Task: estimate the harmonic transition-state theory on RPBE//rev-vdW-DF2 result for MoCl$_5$* → MoCl$_4$* + Cl* on Mo(110) precovered with 10.7 Si/nm² (periodic surface cell of 1.12 square nanometres) (remark: no saddle, as the path falls straight to the products; may be too fast, as any rise to the separated fragments isn't counted).
Answer: log10 of the reaction probability per collision from the gas (300 °C) 0.0

Q: What does harmonic transition-state theory on r2SCAN+rVV10//rev-vdW-DF2 give for the reaction Ru(C2H5)Cp(CO)2* → Ru(C2H4)Cp(CO)2* + H* on Ru(0001) precovered with 10.1 O per nm² (periodic surface cell of 1.59 square nanometres) (remark: the same calculation in rev-vdW-DF2 missed its lab check on clean surfaces' barriers; any barrier to entering the layer is left out; may be too fast, as any rise to the separated fragments isn't counted)?
A: The log10 of the reaction probability per collision from the gas (300 °C, if the layer doesn't block it) is -0.2.